HSE06 predicts that AuRhF5 in C2/c has a calculated band gap of 1.99 eV.

HSE06 gives Tl2Mn2InS6 in C2/m a calculated band gap of 0.00 eV.